{"compound": "BaSrPd2Te2", "space_group": "Pc", "method": "optB88-vdW", "remark": "doubtful: it includes the strain energy of another functional's geometry", "formation energy from the elements [eV/atom]": -1.23}
{"compound": "Ba2SrIn", "space_group": "I-4", "method": "PET-OMat-S (machine-learned potential)", "formation energy from the elements [eV/atom]": -0.21}
{"compound": "KNaLa2Sn4O12", "space_group": "I4/mmm", "method": "DFT-r2SCAN", "formation energy from the elements [eV/atom]": -2.38}
{"compound": "Ni2SeS3", "space_group": "P-3m1", "system": "sheet, 1 layer", "method": "rVV10", "formation energy from the elements [eV/atom]": -0.23}
{"compound": "CaPd4Ge2", "space_group": "P42/mnm", "method": "DFT-PBEsol", "formation energy from the elements [eV/atom]": -0.70}
{"compound": "CaTi2Ir2", "space_group": "I4/mmm", "method": "DFT-PBEsol", "formation energy from the elements [eV/atom]": -0.66}
{"compound": "Zr3Pt3Al2Ga", "space_group": "Amm2", "method": "optB88-vdW", "remark": "doubtful: it includes the strain energy of another functional's geometry", "formation energy from the elements [eV/atom]": -1.04}
{"compound": "FeRhSe2", "space_group": "P-4m2", "method": "DFT-PBEsol", "remark": "doubtful: it includes the strain energy of another functional's geometry", "formation energy from the elements [eV/atom]": -0.17}